DFT results

DFT (r2SCAN) run on LiNi2Sb (space group Fm-3m) finished: D(E) averaged from about 0.2 eV below to about 0.2 eV above EF = 0.538 states/eV per atom, average vF = 5.817 10⁵ m/s
CHGNet 0.3.0+D3(BJ) (machine-learned potential) run on Sr2AsI (space group R-3m), +1.5% [1-100] uniaxial strain finished: E_strain = 0.439 meV atom⁻¹, σ (uniaxial, tension positive) = 0.278 GPa
DFT-PBEsol run on NaZr2PTe2 (space group R-3m) finished: elastic stiffness coefficient c33 = 91.06 GPa, elastic stiffness coefficient c44 = 32.82 GPa, Poisson's ratio (Voigt–Reuss–Hill average) = 0.258, polycrystalline longitudinal sound velocity = 4.293 km/s, polycrystalline shear wave velocity = 2.451 km/s, elastic-constant Debye temperature TD = 282.9 K
DFT (LDA) run on GaO (space group Immm) finished: atomic volume = 13.0 A^3/atom